With rev-vdW-DF2, we obtain for the band of the antisymmetric C-H stretch of CH3 bonded to Si (2 modes per cell) at the reacting site after the step SiH3CH3(g) → SiH2CH3* + H* (at two bonded surface atoms (bare Si and bare Si)) on otherwise H-passivated (110) surface of Si (cell area 1.3 nm²) (remark: the product may have lower forms) a ⟨d⟩ of the stretching bonds of 1.102 Å.